Calculated properties

We ran r2SCAN on Ga7AlSb8 (space group F-43m, no. 216) and found that its κL along a at 300 K (BTE, r2SCAN) is 35.86 W/mK, its b-axis lattice thermal conductivity at 300 K from the Boltzmann transport equation with r2SCAN is 35.86 W/mK, its c-axis phonon thermal conductivity κph at T = 300 K (Boltzmann transport equation, r²SCAN meta-GGA) is 35.86 W/mK, its cutoff MFP giving half of the total lattice thermal conductivity at 300 K by the BTE with the r2SCAN meta-GGA is 1048.3 nm, its Tr(κL)/3 of the isotopically pure material at 300 K (BTE, r2SCAN functional) is 36.79 W/mK and its fractional four-phonon contribution to the inverse lifetime of heat-carrying phonons at 300 K from Boltzmann transport theory at the r2SCAN level is 17.0 %. We ran r2SCAN on MgGeTeO6 (space group P-31c, no. 163) and found that its κL along a at 300 K (BTE, r2SCAN) is 14.66 W/mK, its b-axis lattice thermal conductivity at 300 K from the Boltzmann transport equation with r2SCAN is 14.66 W/mK, its c-axis phonon thermal conductivity κph at T = 300 K (Boltzmann transport equation, r²SCAN meta-GGA) is 6.33 W/mK, its cutoff MFP giving half of the total lattice thermal conductivity at 300 K by the BTE with the r2SCAN meta-GGA is 44.4 nm, its Tr(κL)/3 of the isotopically pure material at 300 K (BTE, r2SCAN functional) is 12.29 W/mK and its fractional four-phonon contribution to the inverse lifetime of heat-carrying phonons at 300 K from Boltzmann transport theory at the r2SCAN level is 3.7 %. When SrZnAsF (space group P4/nmm, no. 129) is calculated with r2SCAN+rVV10, the κL along a at 300 K (BTE, r2SCAN) is 5.42 W/mK, the b-axis lattice thermal conductivity at 300 K from the Boltzmann transport equation with r2SCAN is 5.42 W/mK, the c-axis phonon thermal conductivity κph at T = 300 K (Boltzmann transport equation, r²SCAN meta-GGA) is 3.45 W/mK, the cutoff MFP giving half of the total lattice thermal conductivity at 300 K by the BTE with the r2SCAN meta-GGA is 25.8 nm, the Tr(κL)/3 of the isotopically pure material at 300 K (BTE, r2SCAN functional) is 4.79 W/mK and the fractional four-phonon contribution to the inverse lifetime of heat-carrying phonons at 300 K from Boltzmann transport theory at the r2SCAN level is 7.1 %. When Sc4C3 (space group I-43d) is calculated with r2SCAN, the κL along a at 300 K (BTE, r2SCAN) is 10.55 W/mK, the b-axis lattice thermal conductivity at 300 K from the Boltzmann transport equation with r2SCAN is 10.55 W/mK, the c-axis phonon thermal conductivity κph at T = 300 K (Boltzmann transport equation, r²SCAN meta-GGA) is 10.55 W/mK, the cutoff MFP giving half of the total lattice thermal conductivity at 300 K by the BTE with the r2SCAN meta-GGA is 19.4 nm, the fractional four-phonon contribution to the inverse lifetime of heat-carrying phonons at 300 K from Boltzmann transport theory at the r2SCAN level is 12.0 % and the max. principal κL (300 K, BTE, r2SCAN) is 10.55 W/mK. We ran r2SCAN on MgZrO3 (space group R3c, no. 161) and found that its κL along a at 300 K (BTE, r2SCAN) is 10.27 W/mK, its b-axis lattice thermal conductivity at 300 K from the Boltzmann transport equation with r2SCAN is 10.27 W/mK, its c-axis phonon thermal conductivity κph at T = 300 K (Boltzmann transport equation, r²SCAN meta-GGA) is 11.26 W/mK, its cutoff MFP giving half of the total lattice thermal conductivity at 300 K by the BTE with the r2SCAN meta-GGA is 50.5 nm, its Tr(κL)/3 of the isotopically pure material at 300 K (BTE, r2SCAN functional) is 10.75 W/mK and its fractional four-phonon contribution to the inverse lifetime of heat-carrying phonons at 300 K from Boltzmann transport theory at the r2SCAN level is 3.0 %. When Si (Fd-3m) is measured, the thermal conductivity is 150 W/(m K) (bulk) and the thermal conductivity is 148 W/(m K) (fcc, 298 K). When diamond cubic Si (space group Fd-3m) is calculated with r2SCAN, the κL along a at 300 K (BTE, r2SCAN) is 159.79 W/mK, the b-axis lattice thermal conductivity at 300 K from the Boltzmann transport equation with r2SCAN is 159.79 W/mK, the c-axis phonon thermal conductivity κph at T = 300 K (Boltzmann transport equation, r²SCAN meta-GGA) is 159.79 W/mK, the cutoff MFP giving half of the total lattice thermal conductivity at 300 K by the BTE with the r2SCAN meta-GGA is 446.6 nm, the Tr(κL)/3 of the isotopically pure material at 300 K (BTE, r2SCAN functional) is 169.56 W/mK and the fractional four-phonon contribution to the inverse lifetime of heat-carrying phonons at 300 K from Boltzmann transport theory at the r2SCAN level is 7.1 %. When BaCu2GeS4 (space group P3121) is calculated with r2SCAN, the κL along a at 300 K (BTE, r2SCAN) is 1.86 W/mK, the b-axis lattice thermal conductivity at 300 K from the Boltzmann transport equation with r2SCAN is 1.86 W/mK, the c-axis phonon thermal conductivity κph at T = 300 K (Boltzmann transport equation, r²SCAN meta-GGA) is 1.73 W/mK, the cutoff MFP giving half of the total lattice thermal conductivity at 300 K by the BTE with the r2SCAN meta-GGA is 58.5 nm, the Tr(κL)/3 of the isotopically pure material at 300 K (BTE, r2SCAN functional) is 1.82 W/mK and the fractional four-phonon contribution to the inverse lifetime of heat-carrying phonons at 300 K from Boltzmann transport theory at the r2SCAN level is 7.7 %. In experiments on CdS (greenockite, P63mc), the thermal conductivity is 14 W/(m K) (in the basal plane). In experiments on CdS (phase not stated), the thermal conductivity is 0.2 W/(cm K), or 20 W/(m K) (along c, 300 K, lattice part). When cubic CdS (space group F-43m, no. 216) is calculated with r2SCAN, the κL along a at 300 K (BTE, r2SCAN) is 15.20 W/mK, the b-axis lattice thermal conductivity at 300 K from the Boltzmann transport equation with r2SCAN is 15.20 W/mK, the c-axis phonon thermal conductivity κph at T = 300 K (Boltzmann transport equation, r²SCAN meta-GGA) is 15.20 W/mK, the cutoff MFP giving half of the total lattice thermal conductivity at 300 K by the BTE with the r2SCAN meta-GGA is 171.9 nm, the Tr(κL)/3 of the isotopically pure material at 300 K (BTE, r2SCAN functional) is 16.03 W/mK and the fractional four-phonon contribution to the inverse lifetime of heat-carrying phonons at 300 K from Boltzmann transport theory at the r2SCAN level is 32.3 %. We ran r2SCAN+rVV10 on Cd2ZnTe2S (space group Cmc21, no. 36) and found that its κL along a at 300 K (BTE, r2SCAN) is 3.19 W/mK, its b-axis lattice thermal conductivity at 300 K from the Boltzmann transport equation with r2SCAN is 3.72 W/mK, its c-axis phonon thermal conductivity κph at T = 300 K (Boltzmann transport equation, r²SCAN meta-GGA) is 3.80 W/mK, its cutoff MFP giving half of the total lattice thermal conductivity at 300 K by the BTE with the r2SCAN meta-GGA is 113.0 nm, its Tr(κL)/3 of the isotopically pure material at 300 K (BTE, r2SCAN functional) is 3.63 W/mK and its fractional four-phonon contribution to the inverse lifetime of heat-carrying phonons at 300 K from Boltzmann transport theory at the r2SCAN level is 24.0 %. When GeSiO4 (space group I-4, no. 82) is calculated with r2SCAN, the κL along a at 300 K (BTE, r2SCAN) is 13.17 W/mK, the b-axis lattice thermal conductivity at 300 K from the Boltzmann transport equation with r2SCAN is 13.17 W/mK, the c-axis phonon thermal conductivity κph at T = 300 K (Boltzmann transport equation, r²SCAN meta-GGA) is 8.99 W/mK, the cutoff MFP giving half of the total lattice thermal conductivity at 300 K by the BTE with the r2SCAN meta-GGA is 20.0 nm, the Tr(κL)/3 of the isotopically pure material at 300 K (BTE, r2SCAN functional) is 11.88 W/mK and the fractional four-phonon contribution to the inverse lifetime of heat-carrying phonons at 300 K from Boltzmann transport theory at the r2SCAN level is 40.3 %. When olivine-type MgAl2S4 is calculated with r2SCAN, the κL along a at 300 K (BTE, r2SCAN) is 3.54 W/mK, the b-axis lattice thermal conductivity at 300 K from the Boltzmann transport equation with r2SCAN is 5.39 W/mK, the c-axis phonon thermal conductivity κph at T = 300 K (Boltzmann transport equation, r²SCAN meta-GGA) is 7.30 W/mK, the cutoff MFP giving half of the total lattice thermal conductivity at 300 K by the BTE with the r2SCAN meta-GGA is 33.3 nm, the Tr(κL)/3 of the isotopically pure material at 300 K (BTE, r2SCAN functional) is 5.48 W/mK and the fractional four-phonon contribution to the inverse lifetime of heat-carrying phonons at 300 K from Boltzmann transport theory at the r2SCAN level is 5.0 %. When Mg3HgSe4 (space group P-43m) is calculated with r2SCAN+rVV10, the κL along a at 300 K (BTE, r2SCAN) is 3.09 W/mK, the b-axis lattice thermal conductivity at 300 K from the Boltzmann transport equation with r2SCAN is 3.09 W/mK, the c-axis phonon thermal conductivity κph at T = 300 K (Boltzmann transport equation, r²SCAN meta-GGA) is 3.09 W/mK, the cutoff MFP giving half of the total lattice thermal conductivity at 300 K by the BTE with the r2SCAN meta-GGA is 18.3 nm, the Tr(κL)/3 of the isotopically pure material at 300 K (BTE, r2SCAN functional) is 3.18 W/mK and the fractional four-phonon contribution to the inverse lifetime of heat-carrying phonons at 300 K from Boltzmann transport theory at the r2SCAN level is 26.0 %. We ran r2SCAN on Ag2ZnSiTe3S (space group Cm, no. 8) and found that its κL along a at 300 K (BTE, r2SCAN) is 0.97 W/mK, its b-axis lattice thermal conductivity at 300 K from the Boltzmann transport equation with r2SCAN is 0.85 W/mK, its c-axis phonon thermal conductivity κph at T = 300 K (Boltzmann transport equation, r²SCAN meta-GGA) is 0.77 W/mK, its cutoff MFP giving half of the total lattice thermal conductivity at 300 K by the BTE with the r2SCAN meta-GGA is 18.6 nm, its Tr(κL)/3 of the isotopically pure material at 300 K (BTE, r2SCAN functional) is 0.84 W/mK and its fractional four-phonon contribution to the inverse lifetime of heat-carrying phonons at 300 K from Boltzmann transport theory at the r2SCAN level is 23.5 %. When Th3N4 (space group R-3m, no. 166) is calculated with r2SCAN, the κL along a at 300 K (BTE, r2SCAN) is 5.95 W/mK, the b-axis lattice thermal conductivity at 300 K from the Boltzmann transport equation with r2SCAN is 5.95 W/mK, the c-axis phonon thermal conductivity κph at T = 300 K (Boltzmann transport equation, r²SCAN meta-GGA) is 4.57 W/mK, the cutoff MFP giving half of the total lattice thermal conductivity at 300 K by the BTE with the r2SCAN meta-GGA is 27.5 nm, the Tr(κL)/3 of the isotopically pure material at 300 K (BTE, r2SCAN functional) is 5.49 W/mK and the fractional four-phonon contribution to the inverse lifetime of heat-carrying phonons at 300 K from Boltzmann transport theory at the r2SCAN level is 10.0 %. We ran r2SCAN+rVV10 on GaSi2Sb (space group I-42d) and found that its κL along a at 300 K (BTE, r2SCAN) is 57.62 W/mK, its b-axis lattice thermal conductivity at 300 K from the Boltzmann transport equation with r2SCAN is 57.62 W/mK, its c-axis phonon thermal conductivity κph at T = 300 K (Boltzmann transport equation, r²SCAN meta-GGA) is 52.73 W/mK, its cutoff MFP giving half of the total lattice thermal conductivity at 300 K by the BTE with the r2SCAN meta-GGA is 441.9 nm, its Tr(κL)/3 of the isotopically pure material at 300 K (BTE, r2SCAN functional) is 60.29 W/mK and its fractional four-phonon contribution to the inverse lifetime of heat-carrying phonons at 300 K from Boltzmann transport theory at the r2SCAN level is 15.0 %. We ran r2SCAN on NaSrAs (space group P-62m, no. 189) and found that its κL along a at 300 K (BTE, r2SCAN) is 2.30 W/mK, its b-axis lattice thermal conductivity at 300 K from the Boltzmann transport equation with r2SCAN is 2.30 W/mK, its c-axis phonon thermal conductivity κph at T = 300 K (Boltzmann transport equation, r²SCAN meta-GGA) is 3.06 W/mK, its cutoff MFP giving half of the total lattice thermal conductivity at 300 K by the BTE with the r2SCAN meta-GGA is 19.0 nm, its Tr(κL)/3 of the isotopically pure material at 300 K (BTE, r2SCAN functional) is 2.56 W/mK and its fractional four-phonon contribution to the inverse lifetime of heat-carrying phonons at 300 K from Boltzmann transport theory at the r2SCAN level is 9.6 %. When ScAlO3 perovskite (space group Pnma, no. 62) is calculated with r2SCAN, the κL along a at 300 K (BTE, r2SCAN) is 13.12 W/mK, the b-axis lattice thermal conductivity at 300 K from the Boltzmann transport equation with r2SCAN is 11.95 W/mK, the c-axis phonon thermal conductivity κph at T = 300 K (Boltzmann transport equation, r²SCAN meta-GGA) is 11.32 W/mK, the cutoff MFP giving half of the total lattice thermal conductivity at 300 K by the BTE with the r2SCAN meta-GGA is 42.7 nm, the Tr(κL)/3 of the isotopically pure material at 300 K (BTE, r2SCAN functional) is 12.16 W/mK and the fractional four-phonon contribution to the inverse lifetime of heat-carrying phonons at 300 K from Boltzmann transport theory at the r2SCAN level is 7.0 %. When pyrite-type GeN2 is calculated with r2SCAN, the κL along a at 300 K (BTE, r2SCAN) is 77.24 W/mK, the b-axis lattice thermal conductivity at 300 K from the Boltzmann transport equation with r2SCAN is 77.24 W/mK, the c-axis phonon thermal conductivity κph at T = 300 K (Boltzmann transport equation, r²SCAN meta-GGA) is 77.24 W/mK, the cutoff MFP giving half of the total lattice thermal conductivity at 300 K by the BTE with the r2SCAN meta-GGA is 396.4 nm, the Tr(κL)/3 of the isotopically pure material at 300 K (BTE, r2SCAN functional) is 85.59 W/mK and the fractional four-phonon contribution to the inverse lifetime of heat-carrying phonons at 300 K from Boltzmann transport theory at the r2SCAN level is 1.7 %. We ran r2SCAN on Ba2HfO4 (space group I4/mmm, no. 139) and found that its κL along a at 300 K (BTE, r2SCAN) is 5.01 W/mK, its b-axis lattice thermal conductivity at 300 K from the Boltzmann transport equation with r2SCAN is 5.01 W/mK, its c-axis phonon thermal conductivity κph at T = 300 K (Boltzmann transport equation, r²SCAN meta-GGA) is 3.56 W/mK, its cutoff MFP giving half of the total lattice thermal conductivity at 300 K by the BTE with the r2SCAN meta-GGA is 23.8 nm, its Tr(κL)/3 of the isotopically pure material at 300 K (BTE, r2SCAN functional) is 4.53 W/mK and its fractional four-phonon contribution to the inverse lifetime of heat-carrying phonons at 300 K from Boltzmann transport theory at the r2SCAN level is 13.3 %. We ran r2SCAN on Mg2TiO4 (space group P4122) and found that its κL along a at 300 K (BTE, r2SCAN) is 12.63 W/mK, its b-axis lattice thermal conductivity at 300 K from the Boltzmann transport equation with r2SCAN is 12.63 W/mK, its c-axis phonon thermal conductivity κph at T = 300 K (Boltzmann transport equation, r²SCAN meta-GGA) is 12.71 W/mK, its cutoff MFP giving half of the total lattice thermal conductivity at 300 K by the BTE with the r2SCAN meta-GGA is 100.9 nm, its Tr(κL)/3 of the isotopically pure material at 300 K (BTE, r2SCAN functional) is 12.76 W/mK and its fractional four-phonon contribution to the inverse lifetime of heat-carrying phonons at 300 K from Boltzmann transport theory at the r2SCAN level is 3.2 %. We ran r2SCAN+D4 on MoTeS (space group P-3m1, no. 164) and found that its κL along a at 300 K (BTE, r2SCAN) is 43.10 W/mK, its b-axis lattice thermal conductivity at 300 K from the Boltzmann transport equation with r2SCAN is 43.10 W/mK, its c-axis phonon thermal conductivity κph at T = 300 K (Boltzmann transport equation, r²SCAN meta-GGA) is 1.47 W/mK, its fractional four-phonon contribution to the inverse lifetime of heat-carrying phonons at 300 K from Boltzmann transport theory at the r2SCAN level is 2.0 %, its cutoff MFP giving half of the total lattice thermal conductivity at 300 K by the BTE with the r2SCAN meta-GGA is 126.4 nm and its Tr(κL)/3 of the isotopically pure material at 300 K (BTE, r2SCAN functional) is 32.38 W/mK. We ran r2SCAN on Ag3ZrTe4 (space group P-43m, no. 215) (remark: without scattering by electrons; metallic, and in good metals electrons carry most of the heat; the lattice part leaves out scattering by electrons, so may be too high) and found that its κL along a at 300 K (BTE, r2SCAN) is 1.15 W/mK, its b-axis lattice thermal conductivity at 300 K from the Boltzmann transport equation with r2SCAN is 1.15 W/mK, its c-axis phonon thermal conductivity κph at T = 300 K (Boltzmann transport equation, r²SCAN meta-GGA) is 1.15 W/mK, its Tr(κL)/3 of the isotopically pure material at 300 K (BTE, r2SCAN functional) is 1.16 W/mK and its maximum over directions of the r2SCAN lattice thermal conductivity (LTC) at 300 K is 1.15 W/mK. We ran r2SCAN+rVV10 on Si8Te7S (space group R3m, no. 160) (remark: without scattering by electrons) and found that its κL along a at 300 K (BTE, r2SCAN) is 3.12 W/mK, its b-axis lattice thermal conductivity at 300 K from the Boltzmann transport equation with r2SCAN is 3.12 W/mK, its c-axis phonon thermal conductivity κph at T = 300 K (Boltzmann transport equation, r²SCAN meta-GGA) is 2.48 W/mK, its Tr(κL)/3 of the isotopically pure material at 300 K (BTE, r2SCAN functional) is 2.93 W/mK and its max. principal κL (300 K, BTE, r2SCAN) is 3.12 W/mK. We ran r2SCAN+rVV10 on Cd4ZnTe5 (space group R3m) and found that its κL along a at 300 K (BTE, r2SCAN) is 3.72 W/mK, its b-axis lattice thermal conductivity at 300 K from the Boltzmann transport equation with r2SCAN is 3.72 W/mK, its c-axis phonon thermal conductivity κph at T = 300 K (Boltzmann transport equation, r²SCAN meta-GGA) is 3.54 W/mK, its cutoff MFP giving half of the total lattice thermal conductivity at 300 K by the BTE with the r2SCAN meta-GGA is 102.9 nm, its Tr(κL)/3 of the isotopically pure material at 300 K (BTE, r2SCAN functional) is 3.71 W/mK and its fractional four-phonon contribution to the inverse lifetime of heat-carrying phonons at 300 K from Boltzmann transport theory at the r2SCAN level is 28.5 %. We ran r2SCAN on BeSiP2 (space group I-42d) and found that its κL along a at 300 K (BTE, r2SCAN) is 123.86 W/mK, its b-axis lattice thermal conductivity at 300 K from the Boltzmann transport equation with r2SCAN is 123.86 W/mK, its c-axis phonon thermal conductivity κph at T = 300 K (Boltzmann transport equation, r²SCAN meta-GGA) is 131.07 W/mK, its cutoff MFP giving half of the total lattice thermal conductivity at 300 K by the BTE with the r2SCAN meta-GGA is 633.4 nm, its Tr(κL)/3 of the isotopically pure material at 300 K (BTE, r2SCAN functional) is 128.56 W/mK and its fractional four-phonon contribution to the inverse lifetime of heat-carrying phonons at 300 K from Boltzmann transport theory at the r2SCAN level is 5.2 %. When CaHf(BO3)2 (space group R-3) is calculated with r2SCAN, the κL along a at 300 K (BTE, r2SCAN) is 7.74 W/mK, the b-axis lattice thermal conductivity at 300 K from the Boltzmann transport equation with r2SCAN is 7.74 W/mK, the c-axis phonon thermal conductivity κph at T = 300 K (Boltzmann transport equation, r²SCAN meta-GGA) is 4.67 W/mK, the cutoff MFP giving half of the total lattice thermal conductivity at 300 K by the BTE with the r2SCAN meta-GGA is 40.5 nm, the Tr(κL)/3 of the isotopically pure material at 300 K (BTE, r2SCAN functional) is 6.83 W/mK and the fractional four-phonon contribution to the inverse lifetime of heat-carrying phonons at 300 K from Boltzmann transport theory at the r2SCAN level is 4.4 %. We ran r2SCAN on La3Au3Bi4 (space group I-43d, no. 220) and found that its κL along a at 300 K (BTE, r2SCAN) is 1.32 W/mK, its b-axis lattice thermal conductivity at 300 K from the Boltzmann transport equation with r2SCAN is 1.32 W/mK, its c-axis phonon thermal conductivity κph at T = 300 K (Boltzmann transport equation, r²SCAN meta-GGA) is 1.32 W/mK, its cutoff MFP giving half of the total lattice thermal conductivity at 300 K by the BTE with the r2SCAN meta-GGA is 54.1 nm, its Tr(κL)/3 of the isotopically pure material at 300 K (BTE, r2SCAN functional) is 1.32 W/mK and its fractional four-phonon contribution to the inverse lifetime of heat-carrying phonons at 300 K from Boltzmann transport theory at the r2SCAN level is 4.6 %. When LiNb2O5 (space group Cmcm, no. 63) is calculated with r2SCAN (remark: without scattering by electrons), the κL along a at 300 K (BTE, r2SCAN) is 8.86 W/mK, the b-axis lattice thermal conductivity at 300 K from the Boltzmann transport equation with r2SCAN is 5.78 W/mK, the c-axis phonon thermal conductivity κph at T = 300 K (Boltzmann transport equation, r²SCAN meta-GGA) is 6.07 W/mK, the Tr(κL)/3 of the isotopically pure material at 300 K (BTE, r2SCAN functional) is 6.91 W/mK and the max. principal κL (300 K, BTE, r2SCAN) is 8.86 W/mK. We ran r2SCAN on CdZn4Se4S (space group Imm2, no. 44) and found that its κL along a at 300 K (BTE, r2SCAN) is 11.04 W/mK, its b-axis lattice thermal conductivity at 300 K from the Boltzmann transport equation with r2SCAN is 8.23 W/mK, its c-axis phonon thermal conductivity κph at T = 300 K (Boltzmann transport equation, r²SCAN meta-GGA) is 9.35 W/mK, its cutoff MFP giving half of the total lattice thermal conductivity at 300 K by the BTE with the r2SCAN meta-GGA is 197.1 nm, its Tr(κL)/3 of the isotopically pure material at 300 K (BTE, r2SCAN functional) is 9.84 W/mK and its fractional four-phonon contribution to the inverse lifetime of heat-carrying phonons at 300 K from Boltzmann transport theory at the r2SCAN level is 16.5 %. When Mg4Sb2O9 (space group P-3c1, no. 165) is calculated with r2SCAN, the κL along a at 300 K (BTE, r2SCAN) is 10.78 W/mK, the b-axis lattice thermal conductivity at 300 K from the Boltzmann transport equation with r2SCAN is 10.78 W/mK, the c-axis phonon thermal conductivity κph at T = 300 K (Boltzmann transport equation, r²SCAN meta-GGA) is 11.30 W/mK, the cutoff MFP giving half of the total lattice thermal conductivity at 300 K by the BTE with the r2SCAN meta-GGA is 73.0 nm, the Tr(κL)/3 of the isotopically pure material at 300 K (BTE, r2SCAN functional) is 11.10 W/mK and the fractional four-phonon contribution to the inverse lifetime of heat-carrying phonons at 300 K from Boltzmann transport theory at the r2SCAN level is 2.5 %. When ZnPt3O6 (space group Cmmm) is calculated with r2SCAN, the κL along a at 300 K (BTE, r2SCAN) is 21.60 W/mK, the b-axis lattice thermal conductivity at 300 K from the Boltzmann transport equation with r2SCAN is 16.79 W/mK, the c-axis phonon thermal conductivity κph at T = 300 K (Boltzmann transport equation, r²SCAN meta-GGA) is 27.38 W/mK, the cutoff MFP giving half of the total lattice thermal conductivity at 300 K by the BTE with the r2SCAN meta-GGA is 124.7 nm, the Tr(κL)/3 of the isotopically pure material at 300 K (BTE, r2SCAN functional) is 22.27 W/mK and the fractional four-phonon contribution to the inverse lifetime of heat-carrying phonons at 300 K from Boltzmann transport theory at the r2SCAN level is 10.6 %. When olivine-type Mg2SnSe4 is calculated with r2SCAN+rVV10, the κL along a at 300 K (BTE, r2SCAN) is 1.46 W/mK, the b-axis lattice thermal conductivity at 300 K from the Boltzmann transport equation with r2SCAN is 2.26 W/mK, the c-axis phonon thermal conductivity κph at T = 300 K (Boltzmann transport equation, r²SCAN meta-GGA) is 2.79 W/mK, the cutoff MFP giving half of the total lattice thermal conductivity at 300 K by the BTE with the r2SCAN meta-GGA is 37.7 nm, the Tr(κL)/3 of the isotopically pure material at 300 K (BTE, r2SCAN functional) is 2.20 W/mK and the fractional four-phonon contribution to the inverse lifetime of heat-carrying phonons at 300 K from Boltzmann transport theory at the r2SCAN level is 6.0 %.